Computed values

Sn2Si6GeC7 (space group Imm2) by PBEsol (remark: doubtful: it includes the strain energy of another functional's geometry) => formation energy 0.48 eV/atom
Co3Ni2Si10 (space group C2/m), point defect Al_Co (site 2 of 2), on 1 of 6 sublattice sites by LDA => electronic density of states near the Fermi level (within about 0.4 eV) 0.270 states/eV per atom
Ga2AlAs3 (space group Imm2), Hg substituting for Ga, 1 in 10 by PBEsol => ΔE_sub 1.46 eV
Cu3Pt (space group Pm-3m), point defect Au_Cu, on 1 of 24 sublattice sites by PET-OMat-S (machine-learned potential) => ΔE_sub 0.28 eV
NiIrGeSi (space group Pmm2) by PBE => lattice constant a 2.984 Å, b-axis length 3.579 Å, c-axis length 5.071 Å, volumetric mass density 10.78 g/cc, average nearest-neighbour interatomic distance 2.453 Å, Ni–neighbour distance averaged over the 10 closest atoms 2.657 Å
zinc-blende CdTe (space group F-43m), Ga substituting for Cd, 1 in 16 by LDA (remark: doubtful: it includes the strain energy of another functional's geometry) => ΔE_sub 0.98 eV
MgCo6Si2Ge4 (space group P-6m2) by r²SCAN => formation energy -0.18 eV/atom
InAlN2 (space group P3m1), point defect C_N (next to 1 Al and 3 In), 12.5% C-doped by r²SCAN => total spin moment per cell 1 μ_B, largest local spin magnetic moment μ_spin 0.310 μ_B